First-principles data

In2Al2BP5 (space group Cm), +2.4% biaxial strain in the (010) plane / DFT (PBEsol) / volume 20.8 Å³/atom